aqueous half-reaction [RuOF4(OH)]⁻ + 2 H⁺ + 2 e⁻ ⇌ [RuF4(OH)(H2O)]⁻ by r2SCAN-D4/SMD//B3LYP-D4 with no outer waters (remark: the same calculation in ωB97M-V/SMD missed its lab check; the method's mean absolute error on like measurements is 0.26 V) => standard reduction potential vs SHE 1.17 V
aqueous half-reaction [Co(C6H5N3)(H2O)5]³⁺ + e⁻ ⇌ [Co(C6H5N3)(H2O)5]²⁺, ligand, in any protonation state: benzotriazole by LC-ωPBE-D3(BJ)/SMD//B3LYP-D4 with no outer waters and a literature proton hydration energy (remark: the same calculation in ωB97M-V/SMD missed its lab check; the method's mean absolute error on like measurements is 0.44 V) => standard reduction potential vs SHE 2.41 V
one-electron reduction of [FeF$_{2}$(H$_{2}$O)$_{4}$]⁺ to [FeF$_{2}$(H$_{2}$O)$_{4}$] in aqueous solution by PBE0-D3(BJ)/SMD//B3LYP-D4 with 12 explicit outer waters (remark: the method's mean absolute error on like measurements is 0.19 V) => standard reduction potential vs SHE 0.60 V
the aqueous half-reaction [VOF2(OH)(H2O)2] + H⁺ + e⁻ ⇌ [VOF2(H2O)3] by r2SCAN-D4/SMD//B3LYP-D4 with 12 explicit outer waters (remark: the method's mean absolute error on like measurements is 0.30 V; a species may have a lower form) => standard reduction potential vs SHE 0.61 V
aqueous half-reaction [Ce(C2H5NO2)(OH)(H2O)5]³⁺ + H2O + e⁻ ⇌ [Ce(C2H4NO2)(H2O)7]²⁺, ligand, in any protonation state: glycinate by ωB97M-V/SMD//B3LYP-D4 with no outer waters and a literature proton hydration energy (remark: this method missed its lab check; the method's mean absolute error on like measurements is 0.49 V) => standard reduction potential vs SHE 1.80 V
the aqueous half-reaction [Co(C3H4N2)(H2O)5]³⁺ + e⁻ ⇌ [Co(C3H4N2)(H2O)5]²⁺, ligand, in any protonation state: pyrazole by PBE0-D3(BJ)/SMD//B3LYP-D4 with 12 explicit outer waters (remark: the method's mean absolute error on like measurements is 0.19 V) => standard reduction potential vs SHE 1.90 V
aqueous half-reaction [Ti(OH)4(H2O)2] + e⁻ ⇌ [Ti(OH)4(H2O)]⁻ + H2O by ωB97M-V/C-PCM//B3LYP-D4 with no outer waters and a literature proton hydration energy (remark: the same calculation in ωB97M-V/SMD missed its lab check) => standard reduction potential vs SHE -1.04 V
aqueous half-reaction [FeCl4]⁻ + e⁻ ⇌ [FeCl4]²⁻ by r2SCAN-D4/SMD//B3LYP-D4 with no outer waters and a literature proton hydration energy (remark: the same calculation in ωB97M-V/SMD missed its lab check; the method's mean absolute error on like measurements is 0.26 V) => standard reduction potential vs SHE -0.29 V
aqueous half-reaction [RuF(OH)3(H2O)2] + e⁻ ⇌ [RuF(OH)3(H2O)2]⁻ by ωB97M-V/SMD//B3LYP-D4 with 12 explicit outer waters (remark: the method's mean absolute error on like measurements is 0.19 V) => standard reduction potential vs SHE 0.49 V
aqueous half-reaction [Co(NH3)5(H2O)]³⁺ + e⁻ ⇌ [Co(NH3)5(H2O)]²⁺ by PBE0-D3(BJ)/SMD//B3LYP-D4 with 12 explicit outer waters (remark: the method's mean absolute error on like measurements is 0.19 V) => standard reduction potential vs SHE 0.72 V
aqueous half-reaction [VO2Cl(OH)]⁻ + H2O + H⁺ + e⁻ ⇌ [VOCl(OH)2(H2O)]⁻ by ωB97M-V/SMD//B3LYP-D4 with 12 explicit outer waters (remark: the method's mean absolute error on like measurements is 0.19 V) => standard reduction potential vs SHE 0.89 V
one-electron reduction of [Ru(SO$_{4}$)(H$_{2}$O)$_{5}$]⁺ to [Ru(SO$_{4}$)(H$_{2}$O)$_{5}$] in aqueous solution, ligand, in any protonation state: sulfate by ωB97M-V/SMD//B3LYP-D4 with no outer waters and a literature proton hydration energy (remark: this method missed its lab check; the method's mean absolute error on like measurements is 0.49 V; a structure keeps a stray imaginary mode) => standard reduction potential vs SHE 0.61 V